First-principles data

compound; space group; system; functional; remark; result
tetragonal SnMg2PCl3; #123; S_P, 1 in 4; LDA; -; electronic DOS in a window of about ±0.4 eV centered on the Fermi energy 0.142 states/eV per atom
TaWMo2Si8; Cmm2; (010) surface, 7.9 Å film; GGA-PBE; doubtful: it includes the strain energy of another functional's geometry; γ_surf 2.20 J/m^2
tetragonal Al2SbAs; #115; -; HSE; -; calculated VBM–CBM gap 1.42 eV
Bi2Sb2SeSTe4; -; free-standing 2D crystal; GGA-PBEsol; -; ionization energy 5.13 eV
chalcopyrite CGSe; -; Sn_Ga, 1 in 8; MACE-MPA-0+D3(BJ) (machine-learned potential); -; ΔE_sub 1.03 eV
monoclinic NiRuGe2; #4; -; GGA-PBE; -; mean atomic volume 13.8 A^3/atom
tetragonal dizirconium silicide (101); #140; 10.3 Å film; RPBE; -; electronic DOS in a window of about ±0.2 eV centered on the Fermi energy 0.769 states/eV per atom
cubic elemental iron (001); #225; 3.4 Å film; GGA-PBEsol; -; "electronic DOS in a window of about ±0.2 eV centered on the Fermi energy 0.869 states/eV per atom; spin polarisation near the Fermi level -38.65 %"